DFT results

When the (11-20) surface of ScZnInO4 (R3m) (5.2 Å film) is calculated with DFT (PBE), the average nearest-neighbor distance ⟨dNN⟩ is 1.979 Å, the geometric slab thickness excluding atomic radii is 3.565 Å and the shortest nearest-neighbor distance is 1.890 Å.
We ran DFT-LDA on K1 La1 O6 Ti2 (Amm2, No. 38) and found that its length of lattice vector a is 7.747 Å, its b-axis length is 5.447 Å and its cell parameter along the c axis is 5.447 Å.
We ran DFT (PBE) on a (11-20) slab of Cd1 Pb3 Te4 (R-3m, No. 166) (6.7 Å film) and found that its theoretical Eg is 0.25 eV.
When a vanadium substitutional on Zr in C4 Hf3 Zr1 (Pmmm, No. 47) (1 in 4) is calculated with r²SCAN+SOC (remark: doubtful: it includes the strain energy of another functional's geometry), the substitution energy E_sub is 1.89 eV.
When a (100) slab of Ni2 Si2 Y1 (I4/mmm, No. 139) (7.8 Å film) is calculated with PET-OMat-S (machine-learned potential), the surface energy is 1.66 J m⁻².
We ran HSE06@PBE on WMo2S6 (Cm) and found that its theoretical Eg is 1.30 eV.
We ran SevenNet-0 (machine-learned potential) on a (001) slab of NaCl-type SnAs (17.2 Å film) and found that its surface energy is 0.18 J m⁻².
We ran DFT (r2SCAN) on Se substituting for S in V5S4 (I4/m) (1 in 12) and found that its substitution energy E_sub is 0.82 eV.
We ran DFT (r2SCAN) on a (0001) slab of Ag (R-3m, No. 166) (7.3 Å film) (remark: doubtful) and found that its DOS within ~0.2 eV of EF is 0.288 states/eV per atom.
We ran DFT-LDA on a (110) slab of rock-salt SrO (Fm-3m, No. 225) (5.4 Å film) and found that its valence band maximum below the vacuum level is 3.16 eV.
We ran DFT (PBE) on O7 Sc2 Si1 Ti1 (Cm, No. 8) and found that its theoretical minimum direct energy gap is 4.215 eV.
We ran PET-MAD-S 1.6 (machine-learned potential) on In_Ge (site 4 of 4) in Ge1 Pt2 Si1 (Pm, No. 6) (1 in 8) and found that its substitution energy E_sub is -0.26 eV.